First-principles data

Within r²SCAN, AuMgAs (P6₃mc) is found to have a N(E) within ~0.2 eV of EF of 0.128 states/eV per atom.

Within HISS, NbCrN (P4/nmm) is found to have a N(E) within ~0.2 eV of EF of 0.276 states/eV per atom.

Ti₂ZrScP₂ (I4mm) was studied in HSEsol, where its N(E) within ~0.2 eV of EF equals 0.481 states/eV per atom.

IrTaTi₂ (P4₂/mmc) was studied in vdW-DF-cx, where its N(E) within ~0.2 eV of EF equals 1.053 states/eV per atom.

LiTa₂ (P2₁/m) (external pressure of 10 GPa) was studied in LDA, where its N(E) within ~0.2 eV of EF equals 0.811 states/eV per atom.

Al₂LuSi₂ (P3̄m1) (+1.6% biaxial (0001) strain at constant perpendicular cell length) was studied in LDA, where its N(E) within ~0.2 eV of EF equals 0.300 states/eV per atom.

Within r²SCAN, Al₃In₂P₃Sb₂ (R3m) (lattice parameters set to Ga₂Al₃P₃Sb₂ values) is found to have a N(E) within ~0.2 eV of EF of 0.059 states/eV per atom.

V₃ZrC₄ (Pm3̄m) was studied in optB88-vdW, where its N(E) within ~0.2 eV of EF equals 0.594 states/eV per atom.